compound; space group; system; theory; remark; result
ferroelectric lithium niobate; No. 161; silver substitutional on lithium; r2SCAN with HSE06 band edges; a charge may not be stable; "no-phonon line energy for electron trapping by the defect in charge state +1 3.05 eV; reorganisation energy λ for electron capture by a centre of charge +1 1.12 eV; average phonon energy for electron capture in charge state +1 54 meV; HR factor S, lower limit (e⁻ capture, charge state +1) 20.6; classical energy barrier to non-radiative electron capture by the defect in charge state +1 0.84 eV; emission FWHM at 300 K for electron capture in charge state +1 0.66 eV"
rhombohedral BTO; No. 160; interstitial iron atom; r2SCAN with HSE06 band edges; a lower state may be missing; "E_ZPL (hole capture, initial charge +2) 2.71 eV; reorganisation energy λ for hole capture by a centre of charge +2 1.04 eV; average phonon energy ⟨ħω⟩ for hole trapping at a defect of charge +2 65 meV; Huang–Rhys factor (lower bound) for hole capture in the +2 charge state 16.1; classical barrier for nonradiative hole capture in charge state +2 0.67 eV; emission FWHM at 300 K for hole capture in charge state +2 0.66 eV"
bixbyite scandia; -; silver substitutional on scandium, Wyckoff 8a site, 6-fold coordinated by O, mean neighbour distance 2.12 Å; DD-RSH-CAM; -; "no-phonon line energy for electron trapping by the defect in charge state -1 3.89 eV; reorganisation energy λ for electron capture by a centre of charge -1 1.36 eV; average phonon energy for electron capture in charge state -1 64 meV; HR factor S, lower limit (e⁻ capture, charge state -1) 21.1; classical energy barrier to non-radiative electron capture by the defect in charge state -1 1.18 eV; PL peak position for radiative electron capture by the -1 charge state 2.53 eV"
ordered In0.5Al0.5P; No. 115; nickel substitutional on indium; r2SCAN with HSE06 band edges; this method missed its lab check on levels; "no-phonon line energy for electron trapping by the defect in charge state 0 1.50 eV; reorganisation energy λ for electron capture by a centre of charge 0 0.24 eV; average phonon energy for electron capture in charge state 0 32 meV; HR factor S, lower limit (e⁻ capture, charge state 0) 7.5; classical energy barrier to non-radiative electron capture by the defect in charge state 0 1.69 eV; emission FWHM at 300 K for electron capture in charge state 0 0.28 eV"
ordered Mg0.25Zn0.75Se; No. 215; palladium substitutional on zinc, ordered alloy; HSE06; -; "E_ZPL (hole capture, initial charge -1) 1.40 eV; reorganisation energy λ for hole capture by a centre of charge -1 0.25 eV; average phonon energy ⟨ħω⟩ for hole trapping at a defect of charge -1 26 meV; Huang–Rhys factor (lower bound) for hole capture in the -1 charge state 9.5; classical barrier for nonradiative hole capture in charge state -1 1.32 eV; free-to-bound emission peak (radiative hole capture, initial q = -1) 1.15 eV"
3C-gallium phosphide; -; potassium substitutional on gallium; HSE06; -; "E_ZPL (hole capture, initial charge -2) 1.20 eV; reorganisation energy λ for hole capture by a centre of charge -2 0.36 eV; average phonon energy ⟨ħω⟩ for hole trapping at a defect of charge -2 23 meV; Huang–Rhys factor (lower bound) for hole capture in the -2 charge state 15.6; classical barrier for nonradiative hole capture in charge state -2 0.49 eV; free-to-bound emission peak (radiative hole capture, initial q = -2) 0.84 eV"
ordered In0.25Al0.75As; No. 215; rhenium substitutional on aluminum, ordered alloy; r2SCAN with HSE06 band edges; -; "no-phonon line energy for electron trapping by the defect in charge state +1 1.34 eV; reorganisation energy λ for electron capture by a centre of charge +1 0.09 eV; emission FWHM at 300 K for electron capture in charge state +1 0.16 eV"
silicon carbodiimide nitride (Si2CN4); No. 41; palladium substitutional on silicon; DD-RSH-CAM; -; "no-phonon line energy for electron trapping by the defect in charge state -1 4.03 eV; reorganisation energy λ for electron capture by a centre of charge -1 0.97 eV; average phonon energy for electron capture in charge state -1 104 meV; classical energy barrier to non-radiative electron capture by the defect in charge state -1 2.41 eV; PL peak position for radiative electron capture by the -1 charge state 3.06 eV; emission FWHM at 300 K for electron capture in charge state -1 0.76 eV"